## gas-phase reaction of the iridium amidinate complex Ir(Me-amd)(CO)₂ with OH to form Ir(CH₃NC(CH₂)NCH₃)(CO)₂ and H₂O, Me-amd: N,N'-dimethylacetamidinate
ωB97X-D3(BJ) results
activation entropy at 298 K and 1 bar (from separated reactants, doublet path): -186.5 J/(mol K)
zero-point contribution to the activation enthalpy (from separated reactants, doublet path): 3.5 kJ/mol

## RhCl₃ + Cl₂ → RhCl₅ (gas phase, oxidative addition)
ωB97X-D3(BJ) results
remark: a ground state's spin is unsure
activation entropy at 298 K and 1 bar (from separated reactants, triplet path): -143.4 J/(mol K)
zero-point contribution to the activation enthalpy (from separated reactants, triplet path): 1.8 kJ/mol

## gas-phase reaction Ge(OMe)4 → GeH(OMe)3 + HCHO
PBE0-D3(BJ) results
remark: not checked against measurements
activation entropy at 298 K and 1 bar (one step): -6 J/(mol K)

## the gas-phase protolysis Hf(CH3O)2(NH2)2 + NH3 → Hf(CH3O)(NH2)3 + CH3OH
ωB97X-D3(BJ) results
activation entropy at 298 K and 1 bar (from separated reactants, singlet path): -171.4 J/(mol K)
zero-point contribution to the activation enthalpy (from separated reactants, singlet path): 0.8 kJ/mol

## gas-phase protolysis Pt(MeCp)(CH3)F2 + HF → Pt(MeCp)F3 + CH4
ωB97X-D3(BJ) results
activation entropy at 298 K and 1 bar (from separated reactants, singlet path): -143.2 J/(mol K)
zero-point contribution to the activation enthalpy (from separated reactants, singlet path): -5.8 kJ/mol

## gas-phase protolysis TaH3Cp2 + CH3OH → TaH2(CH3O)Cp2 + H2
ωB97X-D3(BJ) results
activation entropy at 298 K and 1 bar (from separated reactants, singlet path): -165.8 J/(mol K)
zero-point contribution to the activation enthalpy (from separated reactants, singlet path): -3.7 kJ/mol

## reaction of In(CH₃)(OH)₂ with H₂O to form In(OH)₃ and CH₄ in the gas phase
ωB97X-D3(BJ) results
activation entropy at 298 K and 1 bar (from separated reactants, singlet path): -145.1 J/(mol K)
zero-point contribution to the activation enthalpy (from separated reactants, singlet path): -4.9 kJ/mol

## the gas-phase protolysis W(NH2)3F3 + NH3 → W(NH2)4F2 + HF
ωB97X-D3(BJ) results
activation entropy at 298 K and 1 bar (from separated reactants, singlet path): -154.4 J/(mol K)
zero-point contribution to the activation enthalpy (from separated reactants, singlet path): 0.0 kJ/mol

## gas-phase ligand exchange WH2Cp2 + Al(C2H5)3 → WH(C2H5)Cp2 + AlH(C2H5)2
ωB97X-D3(BJ) results
activation entropy at 298 K and 1 bar (from separated reactants, singlet path): -206.1 J/(mol K)
zero-point contribution to the activation enthalpy (from separated reactants, singlet path): 5.5 kJ/mol

## oxo-transfer reaction RhH(CO)₃ + N₂O → RhH(O)(CO)₃ + N₂ in the gas phase
ωB97X-D3(BJ) results
activation entropy at 298 K and 1 bar (from separated reactants, singlet path): -118.1 J/(mol K)
zero-point contribution to the activation enthalpy (from separated reactants, singlet path): -8.0 kJ/mol

## protolysis of Rh(MeCp)(C6H8) with CH₃CH₂OH in the gas phase, yielding Rh(CH₃CH₂O)(C6H8) + MeCpH, MeCpH: 1-methylcyclopentadiene, chd: 1,3-cyclohexadiene
ωB97X-D3(BJ) results
activation entropy at 298 K and 1 bar (from separated reactants, singlet path): -173.0 J/(mol K)
zero-point contribution to the activation enthalpy (from separated reactants, singlet path): -10.9 kJ/mol

## the gas-phase addition VOCl3 + SiH2Cl2 → V(SiH2ClO)Cl4
ωB97X-D3(BJ) results
activation entropy at 298 K and 1 bar (from separated reactants, singlet path): -173.0 J/(mol K)
zero-point contribution to the activation enthalpy (from separated reactants, singlet path): 2.6 kJ/mol

## reaction of BCl(NH₂)₂ with NH₃ to form B(NH₂)₃ and HCl in the gas phase
ωB97X-D3(BJ) results
activation entropy at 298 K and 1 bar (from separated reactants, singlet path): -145.1 J/(mol K)
zero-point contribution to the activation enthalpy (from separated reactants, singlet path): 11.0 kJ/mol

## gas-phase ligand exchange MoOCl4 + Al(N(CH3)2)3 → MoO(N(CH3)2)Cl3 + Al(N(CH3)2)2Cl
ωB97X-D3(BJ) (ωB97X-V for some structures) results
activation entropy at 298 K and 1 bar (from separated reactants, singlet path): -211.2 J/(mol K)
zero-point contribution to the activation enthalpy (from separated reactants, singlet path): 5.6 kJ/mol

## reaction of Si(CH₃)₂(OCH₃)₂ with CH₃OH to form Si(CH₃)(OCH₃)₃ and CH₄ in the gas phase
ωB97X-D3(BJ) results
activation entropy at 298 K and 1 bar (from separated reactants, singlet path): -184.2 J/(mol K)
zero-point contribution to the activation enthalpy (from separated reactants, singlet path): -1.8 kJ/mol

## the gas-phase oxidative addition Pt(CH2CHCH2)2 + H2O → PtH(CH2CHCH2)2(OH)
ωB97X-D3(BJ) results
activation entropy at 298 K and 1 bar (from separated reactants, singlet path): -124.9 J/(mol K)
zero-point contribution to the activation enthalpy (from separated reactants, singlet path): -4.9 kJ/mol